Simulation summary

Task: estimate the r²SCAN+rVV10 result for Y$_6$BiAs$_3$Se$_2$ (C2/m, monoclinic).
Answer: colour CIELAB (L*) 60, colour CIELAB (a*) 0.00, colour CIELAB (b*) -7 and colour CIELAB (C*) 7